Sn₃Cu₂AuPd₆ in Pmmm, -1.5% biaxial strain in the (010) plane by r²SCAN => longest distance from Cu to its first shell of neighbours 2.850 Å, strain normal to the (010) plane 2.122 %
CuGe2As3 in Cc, at 1.5 GPa by r²SCAN => longest distance from Cu to its first shell of neighbours 2.344 Å, change in volume -1.949 %